stannite CuZn2InS4 (space group I-42m) by HSE06 hybrid DFT -> calculated band-gap energy 2.09 eV
monoclinic Sr2IrIn2 (space group No. 12) by HSE06 hybrid DFT -> mean density of states in a window of roughly ±0.4 eV centred on EF 0.521 states/eV per atom
tetragonal Ru2CuAl3 (space group No. 129) by optB86b-vdW -> mean density of states in a window of roughly ±0.4 eV centred on EF 0.333 states/eV per atom
CuInSTe (space group Cc), (010) surface, 12.4 Å film by r2SCAN+rVV10 -> calculated minimum direct energy gap 0.939 eV
tetragonal MoGaO4(110) (space group No. 109), 9.2 Å thick layer by optB88-vdW -> work function φ 5.37 eV
tetragonal Na2TlPO4 (space group No. 121) by WC -> calculated band-gap energy 3.43 eV
Ti3Sn (space group Pm-3m), Nb substituting for Sn, 1 in 8 by r2SCAN meta-GGA -> mean density of states in a window of roughly ±0.4 eV centred on EF 1.248 states/eV per atom
MnFe3N4 (space group I-42m), Cu substituting for Mn, 1 in 4 by MVS -> mean density of states in a window of roughly ±0.4 eV centred on EF 0.684 states/eV per atom
rhombohedral SrNbO3 (space group No. 167), neutral niobium vacancy defect, simulation box of 40 atoms by r2SCAN meta-GGA (remark: doubtful) -> mean density of states in a window of roughly ±0.4 eV centred on EF 0.135 states/eV per atom
Mn2FeGe, slab cut parallel to the (110) plane, ≈8 Å thick, Mn → V substitution at the outermost Mn sites by GGA-PBEsol -> work function φ 4.62 eV
SnGe2Si9 (space group Cm) by HSE06 hybrid DFT -> calculated largest gap near EF 0.876 eV, calculated electronic gap between occupied and empty levels 0.876 eV
Pb2HgS3 (space group C2/m), (001) surface, 12.0 Å film by DFT-LDA (remark: doubtful: it includes the strain energy of another functional's geometry) -> surface energy σ 0.28 J m⁻²
tetragonal Ir3PtAl4(110) (space group No. 123), 6.2 Å thick layer by HISS -> mean density of states in a window of roughly ±0.2 eV centred on EF 0.414 states/eV per atom
triclinic GeSbF5 (space group No. 1) by evGW@r2SCAN -> calculated band-gap energy 7.81 eV
tetragonal Hf2CuGa2(100) (space group No. 127), 6.3 Å thick layer by BEEF-vdW (remark: doubtful) -> mean density of states in a window of roughly ±0.2 eV centred on EF 0.874 states/eV per atom
LiLuS2 (space group R-3m), As substituting for S, 1 in 14 by DFT-LDA (remark: doubtful: the moment doesn't fit the electron count, so bands are partly filled on this k-mesh) -> total spin magnetic moment of the cell 0.549 μ_B, highest spin magnetic moment among all atomic sites 0.144 μ_B